Calculated properties

DD-PBE0 on HSE06 geometries predicts that a Ge substitutional on In complexed with a Mg substitutional on In (GeIn–MgIn) in bixbyite indium oxide in Ia$\bar{3}$ (charge +1, spin 1/2, on the In site with 6 O at a mean 2.18 Å and the In site with 6 O at a mean 2.19 Å, about C1 symmetry, nucleus: In with 6 O at 2.14 to 2.27 Å, 4.59 Å from the atom with the most spin) (remark: a lower, rearranged state exists) has a quadrupole coupling eQVzz/h of ¹¹⁵In of 108 MHz and a net spin on the atom (in its Voronoi cell) of 0.001 electrons.